Calculated properties

w-aluminum nitride, V_{N}-Zn_{Al} pair, in the q = +2 charge state by r2SCAN (remark: such values missed their lab check, which had only other elements) -> initial-state contribution to the Al 2p XPS binding-energy shift from the pristine crystal, averaged over 2 atoms 2.9 Å from the defect centre 1.75 eV, initial-state Al 2p core-level binding energy shift relative to the pristine crystal for an atom 3.1 Å from the defect center 1.38 eV, initial-state Al 2p core-level binding energy shift relative to the pristine crystal for an atom 3.2 Å from the defect center 0.52 eV, initial-state contribution to the Al 2p XPS binding-energy shift from the pristine crystal, averaged over 2 atoms 3.6 Å from the defect centre 0.53 eV, initial-state contribution to the Al 2p XPS binding-energy shift from the pristine crystal, averaged over 2 atoms 3.8 Å from the defect centre 0.52 eV